Simulation summary

AM05 predicts that B1 lanthanum monotelluride has a DOS within ~0.2 eV of E_F of 0.748 states/eV per atom and a mean magnitude of the group velocity on the Fermi surface of 5.952 10⁵ m/s.
PBE gives Fe2Mo2NbSc [Imm2] (under uniaxial strain of +0.5% in the [010] direction) a DOS within ~0.2 eV of E_F of 1.036 states/eV per atom, a strain energy per atom of 0.233 meV atom⁻¹ and a uniaxial tensile stress (negative in compression) of 1.183 GPa.